2H-niobium diselenide by SCAN -> D(E) averaged from about 0.2 eV below to about 0.2 eV above EF 0.922 states/eV per atom
Ga1 In2 N1 Sb2 (P3m1, No. 156), (11-20) biaxial strain, ε = -1.5% by r2SCAN (remark: doubtful: the average over energy may be far from the value at the Fermi level itself, and can even change the other way) -> D(E) averaged from about 0.2 eV below to about 0.2 eV above EF 0.172 states/eV per atom
LaCoAl5 (P4/mmm), at 3 GPa by M11-L -> D(E) averaged from about 0.2 eV below to about 0.2 eV above EF 0.263 states/eV per atom
BaPtZnGe2 (barium platinum zinc germanide) (I-4m2, No. 119) by r2SCAN+SOC -> D(E) averaged from about 0.2 eV below to about 0.2 eV above EF 0.399 states/eV per atom
intermetallic AlLa2Y (P4/mmm, No. 123), in the unit cell of MgLa2Y by HSE06 -> D(E) averaged from about 0.2 eV below to about 0.2 eV above EF 1.293 states/eV per atom, average vF 3.097 10⁵ m/s
Na2 S1 Sn1 Te2 (P3m1, No. 156), in the unit cell of Ag2SnSTe2 by MVS -> D(E) averaged from about 0.2 eV below to about 0.2 eV above EF 0.451 states/eV per atom
intermetallic Y2Ir2Cu (Immm, No. 71), uniaxial [010] strain of -4.5% by WC -> D(E) averaged from about 0.2 eV below to about 0.2 eV above EF 0.698 states/eV per atom
S1 Se5 Ti2 Zr1 (P3m1, No. 156) by LDA -> D(E) averaged from about 0.2 eV below to about 0.2 eV above EF 0.255 states/eV per atom
PdPt2Bi2 (R-3m), +2% biaxial strain in the (0001) plane, other dimensions held by HSE06 -> D(E) averaged from about 0.2 eV below to about 0.2 eV above EF 0.350 states/eV per atom, ΔE vs. the undeformed cell 12.94 meV/atom, average in-plane stress (tensile positive) 4.683 GPa
NiAs-type NbS (P63/mmc), +3% biaxial strain in the (10-10) plane by vdW-DF3-opt1 -> D(E) averaged from about 0.2 eV below to about 0.2 eV above EF 0.700 states/eV per atom, average vF 5.012 10⁵ m/s, ΔE vs. the undeformed cell 24.20 meV/atom, average in-plane stress (tensile positive) 8.612 GPa
intermetallic Ru2AuAl3 (P4/mmm, No. 123) by r2SCAN -> D(E) averaged from about 0.2 eV below to about 0.2 eV above EF 0.208 states/eV per atom, Drude plasma energy ħω_p averaged over directions 5.290 eV, basal-plane Drude plasma energy ħω_p 5.746 eV, Drude plasma energy ħω_p along the c axis 4.233 eV, orientationally averaged ρλ figure of merit 15.23 10⁻¹⁶ Ω m², bulk resistivity × MFP, basal plane 12.69 10⁻¹⁶ Ω m²
intermetallic Ni4Cu3 (R3, No. 146) by r2SCAN -> D(E) averaged from about 0.2 eV below to about 0.2 eV above EF 0.832 states/eV per atom, spin polarization P close to the Fermi level -60.64 %, largest local magnetic moment (spin contribution) 0.549 μ_B
intermetallic YPdGa2 (R-3m, No. 166) by r2SCAN -> D(E) averaged from about 0.2 eV below to about 0.2 eV above EF 0.416 states/eV per atom, average vF 5.957 10⁵ m/s, Drude plasma energy ħω_p averaged over directions 4.772 eV, basal-plane Drude plasma energy ħω_p 5.438 eV, Drude plasma energy ħω_p along the c axis 3.030 eV, orientationally averaged ρλ figure of merit 15.24 10⁻¹⁶ Ω m²
intermetallic AuCu4Sn (F-43m, No. 216) by r2SCAN -> D(E) averaged from about 0.2 eV below to about 0.2 eV above EF 0.343 states/eV per atom
Sc6Ga2O (scandium gallium oxide) (Fm-3m, No. 225) by BLYP (remark: doubtful: the average over energy may be far from the value at the Fermi level itself, and can even change the other way) -> D(E) averaged from about 0.2 eV below to about 0.2 eV above EF 1.074 states/eV per atom
As3 Ga5 N2 (R3m, No. 160) by PBEsol -> D(E) averaged from about 0.2 eV below to about 0.2 eV above EF 0.114 states/eV per atom
LaCuNiGe2 (lanthanum copper nickel germanide) (I-4m2, No. 119) by WC -> D(E) averaged from about 0.2 eV below to about 0.2 eV above EF 0.450 states/eV per atom
intermetallic AlSn3Cu2 (Fmm2, No. 42), uniaxial [010] strain of -3.6% by HSE06 (remark: doubtful: this method may have relaxed the cell to another structure than the given one) -> D(E) averaged from about 0.2 eV below to about 0.2 eV above EF 0.264 states/eV per atom, uniaxial stress σ (positive in tension) -2.547 GPa
Ti3WCu2 (P4/mmm) by PBEsol -> D(E) averaged from about 0.2 eV below to about 0.2 eV above EF 1.169 states/eV per atom, shear modulus (VRH average) 50.89 GPa, isotropic Young's modulus in the Voigt–Reuss–Hill (VRH) scheme 137.7 GPa, C11 215.1 GPa, C12 143.2 GPa, C13 131.3 GPa
intermetallic Fe2NiSn (F-43m, No. 216) by r2SCAN -> D(E) averaged from about 0.2 eV below to about 0.2 eV above EF 0.412 states/eV per atom, average vF 5.369 10⁵ m/s, spin polarization P close to the Fermi level -17.64 %, largest local magnetic moment (spin contribution) 3.021 μ_B
ZnTaN2 (zinc tantalum nitride) (P4/mmm, No. 123) by r2SCAN -> D(E) averaged from about 0.2 eV below to about 0.2 eV above EF 0.196 states/eV per atom, average vF 8.394 10⁵ m/s, Drude plasma energy ħω_p averaged over directions 6.314 eV, basal-plane Drude plasma energy ħω_p 6.715 eV, Drude plasma energy ħω_p along the c axis 5.426 eV, orientationally averaged ρλ figure of merit 11.44 10⁻¹⁶ Ω m²
intermetallic TaNi (P4/nmm, No. 129) by r2SCAN -> D(E) averaged from about 0.2 eV below to about 0.2 eV above EF 0.503 states/eV per atom, average vF 4.559 10⁵ m/s
S2 Te2 Ti1 V1 (P-6m2, No. 187) by HSE06 -> D(E) averaged from about 0.2 eV below to about 0.2 eV above EF 0.326 states/eV per atom, spin polarization P close to the Fermi level -76.83 %, largest local magnetic moment (spin contribution) 1.541 μ_B
NaCl-type chromium monocarbide, (110) biaxial strain, ε = -1.6% by r2SCAN+SOC -> D(E) averaged from about 0.2 eV below to about 0.2 eV above EF 0.482 states/eV per atom, largest local magnetic moment (spin contribution) 2.137 μ_B, maximum magnitude of the site-projected orbital moment 0.022 μ_B